(100) Ti2GeSi3 surface (C2), film 6.4 angstroms in thickness | DFT-PBE | surface energy σ: 1.72 J m-2
wurtzite AlP (P63mc), (10-10) surface, 10.0 Å film | BLYP (remark: doubtful: it includes the strain energy of another functional's geometry) | surface energy σ: 0.69 J m-2
(110) antifluorite Rb2Se surface, film 23.0 angstroms in thickness | DFT-PBE | surface energy σ: 0.21 J m-2
(10-10) ZnTe surface (P63mc), film 8.7 angstroms in thickness | PBE+D4 (remark: doubtful: it includes the strain energy of another functional's geometry) | surface energy σ: 0.66 J m-2 [experimental value: ZnTe (F-43m): surface energy = 0.56 J/m² ((110) face, fracture energy, fracture experiments)]
(100) RuCoGeSi surface (P21), film 4.6 angstroms in thickness | DFT-PBEsol | surface energy σ: 1.88 J m-2
(110) CsCl-type LaHg surface, film 13.8 angstroms in thickness | DFT-PBE | surface energy σ: 0.67 J m-2
(110) B1 NaBr surface, film 8.4 angstroms in thickness | DFT-PBE (remark: doubtful: it includes the strain energy of another functional's geometry) | surface energy σ: 0.24 J m-2 [experimental value: NaBr (Fm-3m): surface energy = 0.178 J/m² ((001) face, extrapolated to 0 K, cleavage or contact angle)]
(010) Sc2In3AlN6 surface (C2/m), film 14.4 angstroms in thickness | PET-OMAD-S (machine-learned potential) | surface energy σ: 1.87 J m-2